NaCa2BiO5 (Immm) by TASK -> theoretical band gap Eg 2.53 eV
C6H11NSe5 (P1, #1), P = 4 GPa by TPSSh -> theoretical min. direct gap 1.983 eV